{"compound": "triclinic HfPtSSe5Sn", "space_group": "#1", "method": "rVV10", "mh* (harmonic average over directions) [m₀]": 0.402, "G_Hill [GPa]": 13.42, "Young's modulus E in the Hill approximation [GPa]": 35.39, "maximum zone-centre vibrational frequency of the computational cell [cm^-1]": 321.6, "Hill-averaged Poisson ratio": 0.319}
{"compound": "tetragonal Br5ClCs2InNa", "space_group": "#107", "method": "DFT-r2SCAN", "remark": "doubtful", "mh* (harmonic average over directions) [m₀]": 1.296}
{"compound": "NaLi2Ta3O6", "space_group": "Cm", "method": "DFT-PBEsol", "mh* (harmonic average over directions) [m₀]": 0.700, "G_Hill [GPa]": 91.21, "Young's modulus E in the Hill approximation [GPa]": 230.7, "Hill-averaged Poisson ratio": 0.265, "longitudinal wave speed cL in a polycrystal [km s⁻¹]": 5.537}
{"compound": "Cs3KRb2Au3Cl3", "space_group": "Cm", "method": "SCAN+rVV10", "remark": "doubtful", "mh* (harmonic average over directions) [m₀]": 4.102}
{"compound": "trigonal CsLaO8Se2", "space_group": "#164", "method": "DFT-PBEsol", "remark": "doubtful", "mh* (harmonic average over directions) [m₀]": 2.627}
{"compound": "orthorhombic Ca4S2SeTe", "space_group": "#47", "method": "DFT-PBEsol", "mh* (harmonic average over directions) [m₀]": 0.372, "G_Hill [GPa]": 34.38, "Young's modulus E in the Hill approximation [GPa]": 84.47, "Hill-averaged Poisson ratio": 0.229, "longitudinal wave speed cL in a polycrystal [km s⁻¹]": 5.266}
{"compound": "Li3AgSr4As4", "space_group": "I-42m", "method": "SOGGA", "remark": "doubtful", "mh* (harmonic average over directions) [m₀]": 0.211}
{"compound": "triclinic Br3ClI8", "space_group": "#1", "method": "r2SCAN+D3(BJ)", "remark": "doubtful", "mh* (harmonic average over directions) [m₀]": 1.050}
{"compound": "orthorhombic BGaIn2P3Sb", "space_group": "#25", "method": "DFT-HSE06", "mh* (harmonic average over directions) [m₀]": 0.220, "energy of mixing ΔE_mix (reference states: In2GaBSb4 and In2GaBP4, both in space group Pmm2) [meV atom⁻¹]": 0.325}
{"compound": "triclinic B2BaSiTe6", "space_group": "#1", "method": "HLE17", "remark": "doubtful", "mh* (harmonic average over directions) [m₀]": 0.608}
{"compound": "tetragonal rubidium potassium silver selenide (RbKAg2Se2)", "space_group": "#99", "method": "DFT-PBEsol", "remark": "doubtful", "mh* (harmonic average over directions) [m₀]": 0.728}
{"compound": "monoclinic P8Si5Sn", "space_group": "#6", "method": "DFT-r2SCAN", "remark": "doubtful: the gap is so narrow that the bands may be inverted", "mh* (harmonic average over directions) [m₀]": 0.763}